DFT results

- orthorhombic Ba<sub>3</sub>Pt<sub>4</sub>Al<sub>4</sub> [Cmcm, No. 63]: r²SCAN average frequency weighted by the Ba partial VDOS 73 1/cm, average frequency weighted by the Pt partial VDOS 81 1/cm, average frequency weighted by the Al partial VDOS 264 1/cm